compound; space group; method; remark; formation energy referenced to the I4mm phases of Cs2Tl2BrCl5 and Rb2Tl2BrCl5 [meV/atom]
CsRbTl2BrCl5; Imm2; DFT (r2SCAN); doubtful: it includes the strain energy of another functional's geometry; 0.189